DFT results

crystal  symmetry  theory  remark  formation enthalpy [eV per atom]
ZnPbF6  No. 148  vdW-DF3-opt2  doubtful: it includes the strain energy of another functional's geometry  -2.12
Pu2ZnGa3  R-3m  TM  doubtful: it includes the strain energy of another functional's geometry  -0.58
Cu2MoSe4  I-42m  rVV10  -  -0.30
Mg5STe3Se  Cm  DFT-HSE06  -  -1.19
WCrFeAl  No. 216  OFR2  doubtful: it includes the strain energy of another functional's geometry  -0.08
KTlCl4  No. 88  DFT-PBEsol  -  -1.21
Ta5WMo4  No. 123  DFT (LDA)  doubtful: it includes the strain energy of another functional's geometry  -0.17
Hf2MoO6  C2/m  DFT-PBEsol  -  -2.89
Ti4MnBi2  I4/mcm  PET-OMat-S (machine-learned potential)  -  -0.27
Pb3ZrTiSnO9  No. 8  DFT-PBEsol  -  -2.14
HfTa2MoC4  No. 119  DFT (LDA)  doubtful: it includes the strain energy of another functional's geometry  -0.58
NiV2S4  C2/m  DFT-r2SCAN  -  -0.96
Sn2GeSe6  No. 12  PET-OMAD-S (machine-learned potential)  doubtful: it includes the strain energy of another functional's geometry  -0.27
Li6Be3SiGe2  No. 44  DFT-r2SCAN  -  -0.21
Sc2Co3Al  No. 166  mBEEF  doubtful: it includes the strain energy of another functional's geometry  -0.37
Ta2WCo12  I4/m  DFT-PBEsol  -  -0.06
Ba3SrSe3Te  No. 71  DFT-r2SCAN  -  -2.28
LaIrAuGa2  No. 129  DFT-PBEsol  -  -0.69
Co2ZnSi  No. 225  DFT-HSE06  doubtful: it includes the strain energy of another functional's geometry  -0.09
NiAs-type IrSb  -  DFT-HSE06  doubtful: it includes the strain energy of another functional's geometry  -0.34
GdMn2Si2  No. 139  PET-OMat-S (machine-learned potential)  -  -0.62
Zr4NiPd3Bi4  Fmm2  vdW-DF2  doubtful: it includes the strain energy of another functional's geometry  -0.29
NbV5IrAu  Pmm2  PET-OMat-S (machine-learned potential)  -  -0.23
AgHg3BiO6  No. 167  r2SCAN+D3(BJ)  doubtful: it includes the strain energy of another functional's geometry  -0.54